Simulation summary

MACE-MPA-0 (machine-learned potential) gives PbV2O6 [P-31m] a C44 of 29.33 GPa, a Poisson's ratio ν_H in the Hill approximation of 0.319, a longitudinal sound velocity v_l (polycrystalline) of 5.113 km s⁻¹, a transverse sound velocity v_t of the polycrystalline aggregate of 2.634 km s⁻¹ and a θ_D^el of 370.4 K. SevenNet-0 (machine-learned potential) gives Sc4Ru2NiGa [R-3m] a C44 of 32.08 GPa, a Poisson's ratio ν_H in the Hill approximation of 0.386, a longitudinal sound velocity v_l (polycrystalline) of 5.092 km s⁻¹, a transverse sound velocity v_t of the polycrystalline aggregate of 2.191 km s⁻¹ and a θ_D^el of 287.6 K. Stillinger-Weber (force field) predicts that tetragonal mercury zinc selenide Hg2Zn5Se7 [I-4m2] has a C44 of 26.32 GPa, a Poisson's ratio ν_H in the Hill approximation of 0.322, a longitudinal sound velocity v_l (polycrystalline) of 3.851 km s⁻¹, a transverse sound velocity v_t of the polycrystalline aggregate of 1.973 km s⁻¹ and a θ_D^el of 227.4 K. PET-OMAD-S (machine-learned potential) predicts that tetragonal strontium lanthanum ruthenium silicide SrLaRu2Si2 [P4mm] has a C44 of 33.39 GPa, a Poisson's ratio ν_H in the Hill approximation of 0.188, a longitudinal sound velocity v_l (polycrystalline) of 4.279 km s⁻¹, a transverse sound velocity v_t of the polycrystalline aggregate of 2.652 km s⁻¹ and a θ_D^el of 314.5 K. MACE-MPA-0 (machine-learned potential) predicts that rhombohedral Cd-Sc-Ir compound CdSc4Ir2 [R-3m] has a C44 of 42.39 GPa, a Poisson's ratio ν_H in the Hill approximation of 0.364, a longitudinal sound velocity v_l (polycrystalline) of 4.186 km s⁻¹, a transverse sound velocity v_t of the polycrystalline aggregate of 1.938 km s⁻¹ and a θ_D^el of 239.5 K. DFT-PBEsol gives InGaPSb [P3m1] a C44 of 23.93 GPa, a Poisson's ratio ν_H in the Hill approximation of 0.276, an empirically predicted hardness H_V of 4.614 GPa, a longitudinal sound velocity v_l (polycrystalline) of 4.358 km s⁻¹, a transverse sound velocity v_t of the polycrystalline aggregate of 2.423 km s⁻¹ and a θ_D^el of 268.1 K. DFT-r2SCAN predicts that cubic Li-Ti-Co-Sn compound LiTiCoSn [F-43m] has a C44 of 84.88 GPa, a Poisson's ratio ν_H in the Hill approximation of 0.260, a longitudinal sound velocity v_l (polycrystalline) of 5.873 km s⁻¹, a transverse sound velocity v_t of the polycrystalline aggregate of 3.346 km s⁻¹ and a θ_D^el of 459.6 K. MACE-MPA-0 (machine-learned potential) predicts that tetragonal cobalt gallium germanide CoGaGe [P4/nmm] has a C44 of 55.93 GPa, a Poisson's ratio ν_H in the Hill approximation of 0.286, a longitudinal sound velocity v_l (polycrystalline) of 5.053 km s⁻¹, a transverse sound velocity v_t of the polycrystalline aggregate of 2.767 km s⁻¹ and a θ_D^el of 378.3 K. PET-OMat-S (machine-learned potential) predicts that Ag6CdGe [P4/mmm] has a C44 of 27.90 GPa and a Poisson's ratio ν_H in the Hill approximation of 0.413. DFT-PBEsol predicts that cubic Fe-Zn compound FeZn6 [Fm-3m] has a C44 of 75.13 GPa, a magnetocrystalline anisotropy K per atom (K > 0 for an easy axis) of 0.000 meV/atom, an E_MCA/V (easy axis positive) of 0.000 MJ/m³, a μ_orb of the most magnetic element of 0.032 μ_B, a Poisson's ratio ν_H in the Hill approximation of 0.292 and a longitudinal sound velocity v_l (polycrystalline) of 4.868 km s⁻¹. SevenNet-l3i5 (machine-learned potential) predicts that tetragonal yttrium manganese chromium silicide Y2Mn3CrSi4 [P-4m2] has a C44 of 56.27 GPa, a Poisson's ratio ν_H in the Hill approximation of 0.300, a longitudinal sound velocity v_l (polycrystalline) of 6.108 km s⁻¹, a transverse sound velocity v_t of the polycrystalline aggregate of 3.265 km s⁻¹ and a θ_D^el of 431.6 K. PET-OMat-S (machine-learned potential) gives rhombohedral Hg3Mn4S3Te4 [R3m] a C44 of 11.43 GPa, a Poisson's ratio ν_H in the Hill approximation of 0.359, a longitudinal sound velocity v_l (polycrystalline) of 3.102 km s⁻¹, a transverse sound velocity v_t of the polycrystalline aggregate of 1.457 km s⁻¹ and a θ_D^el of 157.9 K. DFT-r2SCAN gives Hf2Co6C [Fm-3m] a C44 of 132.4 GPa, a largest on-site spin moment of 0.459 μ_B, a Poisson's ratio ν_H in the Hill approximation of 0.288, a longitudinal sound velocity v_l (polycrystalline) of 5.721 km s⁻¹, a transverse sound velocity v_t of the polycrystalline aggregate of 3.121 km s⁻¹ and a θ_D^el of 460.1 K. DFT-PBEsol gives hexagonal Ni-Co-Pt compound NiCo6Pt [P-6m2] a C44 of 106.4 GPa, a Poisson's ratio ν_H in the Hill approximation of 0.289, a longitudinal sound velocity v_l (polycrystalline) of 5.985 km s⁻¹, a transverse sound velocity v_t of the polycrystalline aggregate of 3.260 km s⁻¹ and a θ_D^el of 485.5 K. SevenNet-l3i5 (machine-learned potential) gives tetragonal Sc-Pt-Ag compound ScPt6Ag [P4/mmm] a C44 of 74.20 GPa, a Poisson's ratio ν_H in the Hill approximation of 0.362, a longitudinal sound velocity v_l (polycrystalline) of 4.067 km s⁻¹, a transverse sound velocity v_t of the polycrystalline aggregate of 1.893 km s⁻¹ and a θ_D^el of 250.9 K. MACE-MPA-0 (machine-learned potential) predicts that tetragonal Co-Pt-Cu compound Co3Pt4Cu [P4/mmm] has a C44 of 118.6 GPa, a Poisson's ratio ν_H in the Hill approximation of 0.308, a longitudinal sound velocity v_l (polycrystalline) of 4.749 km s⁻¹, a transverse sound velocity v_t of the polycrystalline aggregate of 2.501 km s⁻¹ and a θ_D^el of 348.7 K. PET-OMat-S (machine-learned potential) predicts that Hf4ZrIr5 [P4/mmm] has a C44 of 56.04 GPa, a Poisson's ratio ν_H in the Hill approximation of 0.391, a longitudinal sound velocity v_l (polycrystalline) of 3.918 km s⁻¹, a transverse sound velocity v_t of the polycrystalline aggregate of 1.659 km s⁻¹ and a θ_D^el of 214.8 K. SevenNet-l3i5 (machine-learned potential) predicts that Mn2InGa [P4/mmm] has a C44 of 29.34 GPa, a Poisson's ratio ν_H in the Hill approximation of 0.300, a longitudinal sound velocity v_l (polycrystalline) of 3.683 km s⁻¹, a transverse sound velocity v_t of the polycrystalline aggregate of 1.968 km s⁻¹ and a θ_D^el of 262.8 K. MACE-MPA-0 (machine-learned potential) predicts that tetragonal scandium iridium ruthenium boride ScIrRuB2 [I-4m2] has a C44 of 80.63 GPa, a Poisson's ratio ν_H in the Hill approximation of 0.294, a longitudinal sound velocity v_l (polycrystalline) of 5.479 km s⁻¹, a transverse sound velocity v_t of the polycrystalline aggregate of 2.958 km s⁻¹ and a θ_D^el of 426.8 K. MACE-MPA-0 (machine-learned potential) gives tetragonal Hf4WCN4 [I4mm] a C44 of 107.5 GPa, a Poisson's ratio ν_H in the Hill approximation of 0.300, a longitudinal sound velocity v_l (polycrystalline) of 5.935 km s⁻¹, a transverse sound velocity v_t of the polycrystalline aggregate of 3.174 km s⁻¹ and a θ_D^el of 467.2 K. PET-OMat-S (machine-learned potential) gives NbCo2Al [P4/mmm] a C44 of 100.3 GPa, a Poisson's ratio ν_H in the Hill approximation of 0.304, a longitudinal sound velocity v_l (polycrystalline) of 6.233 km s⁻¹, a transverse sound velocity v_t of the polycrystalline aggregate of 3.308 km s⁻¹ and a θ_D^el of 469.0 K. MACE-MPA-0 (machine-learned potential) gives hexagonal Ru-Cu-Pd compound Ru10CuPd [P-6m2] a C44 of 120.6 GPa, a Poisson's ratio ν_H in the Hill approximation of 0.275, a longitudinal sound velocity v_l (polycrystalline) of 6.488 km s⁻¹, a transverse sound velocity v_t of the polycrystalline aggregate of 3.617 km s⁻¹ and a θ_D^el of 498.9 K. PET-OMat-S (machine-learned potential) gives tetragonal Pd-Co compound PdCo4 [I4/m] a C44 of 115.2 GPa, a Poisson's ratio ν_H in the Hill approximation of 0.298, a longitudinal sound velocity v_l (polycrystalline) of 5.305 km s⁻¹, a transverse sound velocity v_t of the polycrystalline aggregate of 2.844 km s⁻¹ and a θ_D^el of 414.6 K. PET-OMat-S (machine-learned potential) gives rhombohedral lanthanum cobalt copper oxide La2CoCuO6 [R-3] a C44 of 57.20 GPa, a Poisson's ratio ν_H in the Hill approximation of 0.323, a longitudinal sound velocity v_l (polycrystalline) of 5.602 km s⁻¹, a transverse sound velocity v_t of the polycrystalline aggregate of 2.862 km s⁻¹ and a θ_D^el of 420.3 K. PET-OMat-S (machine-learned potential) predicts that hexagonal scandium thallium carbide ScTl3C3 [P6_3/mmc] has a C44 of 27.43 GPa, a Poisson's ratio ν_H in the Hill approximation of 0.307, a longitudinal sound velocity v_l (polycrystalline) of 3.741 km s⁻¹, a transverse sound velocity v_t of the polycrystalline aggregate of 1.972 km s⁻¹ and a θ_D^el of 253.2 K. EAM (force field) predicts that hexagonal Mo-Ni compound MoNi2 [P6/mmm] has a C44 of 27.38 GPa, a Poisson's ratio ν_H in the Hill approximation of 0.334, a longitudinal sound velocity v_l (polycrystalline) of 4.651 km s⁻¹, a transverse sound velocity v_t of the polycrystalline aggregate of 2.321 km s⁻¹ and a θ_D^el of 328.6 K. MACE-MPA-0 (machine-learned potential) gives tetragonal Ti-Fe-Cd compound TiFe2Cd [P4/mmm] a C44 of 94.00 GPa, a Poisson's ratio ν_H in the Hill approximation of 0.310, a longitudinal sound velocity v_l (polycrystalline) of 5.022 km s⁻¹, a transverse sound velocity v_t of the polycrystalline aggregate of 2.633 km s⁻¹ and a θ_D^el of 360.3 K. PET-OMat-S (machine-learned potential) gives trigonal palladium lead germanide Pd9Pb2Ge [P-3m1] a C44 of 34.26 GPa, a Poisson's ratio ν_H in the Hill approximation of 0.359, a longitudinal sound velocity v_l (polycrystalline) of 3.971 km s⁻¹, a transverse sound velocity v_t of the polycrystalline aggregate of 1.863 km s⁻¹ and a θ_D^el of 244.4 K. SevenNet-l3i5 (machine-learned potential) predicts that tetragonal Cr-Ir compound CrIr4 [I4/m] has a C44 of 201.5 GPa, a Poisson's ratio ν_H in the Hill approximation of 0.326, a longitudinal sound velocity v_l (polycrystalline) of 5.123 km s⁻¹, a transverse sound velocity v_t of the polycrystalline aggregate of 2.602 km s⁻¹ and a θ_D^el of 360.3 K. PET-OMat-S (machine-learned potential) predicts that Be2Zn3Se2Te3 [R3m] has a C44 of 25.99 GPa, a Poisson's ratio ν_H in the Hill approximation of 0.269, a longitudinal sound velocity v_l (polycrystalline) of 4.182 km s⁻¹, a transverse sound velocity v_t of the polycrystalline aggregate of 2.352 km s⁻¹ and a θ_D^el of 268.1 K. PET-OMat-S (machine-learned potential) gives TiMn2Ga5 [I4/mmm] a C44 of 61.71 GPa, a Poisson's ratio ν_H in the Hill approximation of 0.267, a longitudinal sound velocity v_l (polycrystalline) of 5.088 km s⁻¹, a transverse sound velocity v_t of the polycrystalline aggregate of 2.868 km s⁻¹ and a θ_D^el of 388.2 K. MACE-MPA-0 (machine-learned potential) gives hexagonal magnesium scandium oxide Mg2Sc2O5 [P6_3/mmc] a C44 of 50.03 GPa, a Poisson's ratio ν_H in the Hill approximation of 0.327, a longitudinal sound velocity v_l (polycrystalline) of 7.810 km s⁻¹, a transverse sound velocity v_t of the polycrystalline aggregate of 3.961 km s⁻¹ and a θ_D^el of 569.1 K.